Computed values

substrate-free ZrO2 film with a thickness of 8 cation layers, cut parallel to the (101) plane of the polar Pca21 crystal, polar axis c, with 3 H2O taken up on each face per 37 Å² cell | r2SCAN+rVV10 (remark: not checked against measurements; it may have no barrier to the lower form; only metastable) | interlayer relaxation between cation layers 7 and 8 relative to the bulk (numbered from the positive polar surface): 3.1 %